Calculated properties

Crystal  Symmetry  Functional  Remark  Result
potassium calcium bromide K2CaBr4  C2/m  DFT-r2SCAN  doubtful  hole mass (harmonic mean over directions) 1.438 m_e
Rb4KI5  I4/mmm  vdW-DF-cx  -  hole mass (harmonic mean over directions) 1.276 m_e
Pb3CdSSe3  Cm  HLE16  -  hole mass (harmonic mean over directions) 0.371 m_e
TeSe2  C2  r²SCAN+D3(BJ)+SOC  -  hole mass (harmonic mean over directions) 0.316 m_e
CdZn4SeTe4  R3m  DFT-PBEsol  -  hole mass (harmonic mean over directions) 0.202 m_e; shear modulus (Hill average) 21.49 GPa; Young's modulus (Hill average) 56.33 GPa; elastic constant C11 81.49 GPa; elastic constant C12 33.87 GPa
Ga2BN2P  Imm2  DFT-PBEsol  -  hole mass (harmonic mean over directions) 0.343 m_e; shear modulus (Hill average) 110.3 GPa; Young's modulus (Hill average) 273.4 GPa; Poisson's ratio (Hill average) 0.239; longitudinal speed of sound in a polycrystal 8.008 km/s; transverse speed of sound in a polycrystal 4.689 km/s
Te2Se  R3m  vdW-DF-C09  doubtful  hole mass (harmonic mean over directions) 0.350 m_e
magnesium silver gallium sulfide Mg2AgGaS4  I-42m  DFT (LDA)  doubtful  hole mass (harmonic mean over directions) 0.726 m_e